Within harmonic transition-state theory on RPBE//rev-vdW-DF2, the reaction Ru(CH2CHCHCH2)(PhEt)* → Ru(CH2CHCHCH)(PhEt)* + H* on Ru(0001) (PhEt: ethylbenzene) is found to have a log10 of the site-normalized backward rate constant in s⁻¹ at unit coverages, 300 °C of 1.2 and a common logarithm of the reaction probability per molecule striking the surface from the gas at 300 °C of -2.5.
the conversion of Mo(NH)F* and H* to Mo(NH)* and HF* on the mixed Mo–N termination of β-Mo2N(001) was studied in harmonic transition-state theory on optB88-vdW//rev-vdW-DF2 (remark: the same calculation in rev-vdW-DF2 missed its lab check on barriers; the program warned about an electronic state), where its log10 of the site-normalized backward rate constant in s⁻¹ at unit coverages, 300 °C equals 11.2.